- Cd4S2SnTe3 (I4mm): r2SCAN meta-GGA density of electronic states g(E) within roughly 0.2 eV on either side of the Fermi level 0.161 states/eV per atom